Computed values

When a Fe interstitial defect (Feᵢ) in β-Si₃N₄ (space group No. 176) (defect density 1e20 cm-3, +1 charge state, 3 unpaired spins, 300 K, BTE-RTA, electron-phonon scattering not included) is calculated with r²SCAN + T-matrix and Boltzmann transport (remark: this method missed its lab check on dopants that give free carriers; the defect's scattering is probably a little low; leaves out scattering by the defect's spin or reorientation; this method makes the pure crystal's conductivity far too high), the phonon frequency (below which 50% of the heat is carried) is 5.9 THz and the phonon mean free path (below which 50% of the heat is carried) is 130 nm.

When F on C's site in 4H-SiC (space group P63mc) (4H polytype, hexagonal (h) C site, charge +3, no free-carrier scattering, 1e20 defects/cm³, 300 K, relaxation-time approximation) is calculated with HSE06 (partly with r²SCAN force constants) + T-matrix and Boltzmann transport (remark: the same calculation in r2SCAN missed its lab check on dopants that give free carriers; the defect's scattering is probably a little low; rough, as a distortion around the defect is nearly unstable), the phonon frequency (below which 50% of the heat is carried) is 2.6 THz and the phonon mean free path (below which 50% of the heat is carried) is 900 nm.

We ran r²SCAN + T-matrix and Boltzmann transport on Zn-site Au (AuZn) in rhombohedral ZnInGaO₄ (space group No. 160) (single-mode RTA at T = 300 K, ordered approximant, net defect charge +1 e, 1×10²⁶ defects/m³, e-ph scattering omitted) (remark: this method missed its lab check on dopants that give free carriers; the defect's scattering is probably a little low; the real, disordered material conducts heat much less well) and found that its phonon frequency (below which 50% of the heat is carried) is 1.3 THz and its phonon mean free path (below which 50% of the heat is carried) is 250 nm.

When a Ni interstitial defect (Niᵢ) in sapphire (Al₂O₃) (defect density 1e20 cm-3, +2 charge state, 2 unpaired spins, 300 K, BTE-RTA, electron-phonon scattering not included) is calculated with PBEsol (partly with r²SCAN force constants) + T-matrix and Boltzmann transport (remark: the same calculation in r2SCAN missed its lab check on dopants that give free carriers; the defect's scattering is probably a little low; leaves out scattering by the defect's spin or reorientation), the phonon frequency (below which 50% of the heat is carried) is 3.9 THz and the phonon mean free path (below which 50% of the heat is carried) is 57 nm.

We ran r²SCAN + T-matrix and Boltzmann transport on In-site Fe (FeIn) in InP (defect density 1e20 cm-3, -1 charge state, 4 unpaired spins, 300 K, BTE-RTA, electron-phonon scattering not included) (remark: this method missed its lab check on dopants that give free carriers; the defect's scattering is probably a little low; leaves out scattering by the defect's spin or reorientation) and found that its phonon frequency (below which 50% of the heat is carried) is 1.3 THz and its phonon mean free path (below which 50% of the heat is carried) is 550 nm.

When Sb on Al's site in wurtzite AlN (space group P63mc) (charge +2, no free-carrier scattering, 1e20 defects/cm³, 300 K, relaxation-time approximation) is calculated with r²SCAN + T-matrix and Boltzmann transport (remark: this method missed its lab check on dopants that give free carriers; the defect's scattering is probably a little low), the phonon frequency (below which 50% of the heat is carried) is 5.5 THz and the phonon mean free path (below which 50% of the heat is carried) is 91 nm.

When W at a substitutional site (WGe) in Ge (neutral defect with 2 unpaired electrons, concentration 1 × 10²⁰ cm⁻³, T = 300 K, RTA) is calculated with PBEsol (partly with r²SCAN force constants) + T-matrix and Boltzmann transport (remark: the same calculation in r2SCAN missed its lab check; leaves out scattering by the defect's spin or reorientation; from a small supercell, whose images affect the defect strongly; the host's gap nearly or wholly closes in this functional), the phonon frequency (below which 50% of the heat is carried) is 0.90 THz and the phonon mean free path (below which 50% of the heat is carried) is 840 nm.

We ran r²SCAN + T-matrix and Boltzmann transport on B-site Hf (HfB) in cubic BAs (1E20 defects/cm3 of charge +1, Hf relaxes away from the ideal site, no phonon scattering by carriers, single-mode RTA, 300 K) (remark: this method missed its lab check on dopants that give free carriers) and found that its phonon frequency (below which 50% of the heat is carried) is 1.5 THz and its phonon mean free path (below which 50% of the heat is carried) is 640 nm.

When interstitial Cl in C (space group Fd-3m) (charge -1, no free-carrier scattering, 1e20 defects/cm³, 300 K, relaxation-time approximation) is calculated with r²SCAN + T-matrix and Boltzmann transport (remark: this method missed its lab check on dopants that give free carriers), the phonon frequency (below which 50% of the heat is carried) is 4.8 THz and the phonon mean free path (below which 50% of the heat is carried) is 2000 nm.

When Hf on In's site in bixbyite In2O3 (space group Ia-3) (C2-symmetric In site, charge +1, no free-carrier scattering, 1e20 defects/cm³, 300 K, relaxation-time approximation) is calculated with r²SCAN + T-matrix and Boltzmann transport (remark: this method missed its lab check on dopants that give free carriers; the defect's scattering is probably a little low), the phonon frequency (below which 50% of the heat is carried) is 1.5 THz and the phonon mean free path (below which 50% of the heat is carried) is 120 nm.

When B-site Ga (GaB) in cubic BP (1e20 neutral defects per cm³ at 300 K, in the relaxation time approximation) is calculated with r²SCAN + T-matrix and Boltzmann transport (remark: this method missed its lab check), the phonon frequency (below which 50% of the heat is carried) is 3.5 THz and the phonon mean free path (below which 50% of the heat is carried) is 370 nm.

When Ta at a substitutional site (TaSi) in Si (charge state q = 0, spin S = 1/2, defect density 1×10²⁰ cm⁻³, relaxation time approximation at 300 K) is calculated with r²SCAN + T-matrix and Boltzmann transport (remark: this method missed its lab check; leaves out scattering by the defect's spin or reorientation; rough, as its electronic state depends on the k-points; sensitive to a small gap between the defect's levels), the phonon frequency (below which 50% of the heat is carried) is 3.6 THz and the phonon mean free path (below which 50% of the heat is carried) is 68 nm.

We ran r²SCAN + T-matrix and Boltzmann transport on a Na interstitial defect (Naᵢ) in zinc blende GeSi (single-mode RTA at T = 300 K, ordered approximant, net defect charge +1 e, 1×10²⁶ defects/m³, e-ph scattering omitted) (remark: this method missed its lab check on dopants that give free carriers; the real, disordered material conducts heat much less well) and found that its phonon frequency (below which 50% of the heat is carried) is 1.8 THz and its phonon mean free path (below which 50% of the heat is carried) is 1000 nm.

We ran PBEsol (partly with r²SCAN force constants) + T-matrix and Boltzmann transport on N-site F (FN) in zinc blende BN (1e20 neutral defects per cm³ at 300 K, in the relaxation time approximation) (remark: the same calculation in r2SCAN missed its lab check; from a small supercell, whose images affect the defect strongly; rough, as a distortion around the defect is nearly unstable) and found that its phonon frequency (below which 50% of the heat is carried) is 8.7 THz and its phonon mean free path (below which 50% of the heat is carried) is 200 nm.

When O-site P (PO) in ZnO (charge state q = 0, spin S = 1/2, defect density 1×10²⁰ cm⁻³, relaxation time approximation at 300 K) is calculated with HSE06 (partly with r²SCAN force constants) + T-matrix and Boltzmann transport (remark: the same calculation in r2SCAN missed its lab check; leaves out scattering by the defect's spin or reorientation; the change in the bonds probably reaches beyond the atoms calculated), the phonon frequency (below which 50% of the heat is carried) is 2.0 THz and the phonon mean free path (below which 50% of the heat is carried) is 76 nm.

We ran HSE06 (partly with r²SCAN force constants) + T-matrix and Boltzmann transport on Ga-site Hf (HfGa) in beta-Ga₂O₃ (octahedrally coordinated Ga site, charge state +1, 1×10²⁰ defects per cm³, relaxation time approximation at 300 K, excluding scattering by free carriers) (remark: the same calculation in r2SCAN missed its lab check on dopants that give free carriers; the defect's scattering is probably a little low) and found that its phonon frequency (below which 50% of the heat is carried) is 2.0 THz and its phonon mean free path (below which 50% of the heat is carried) is 58 nm.